{"formula": "K4Pd2Te3Se", "sg": "Cm", "xc": "WC", "remark": "doubtful: it includes the strain energy of another functional's geometry", "energy of mixing ΔE_mix (reference states: K2PdSe2 and K2PdTe2, both in space group Immm) [meV per atom]": 9.310}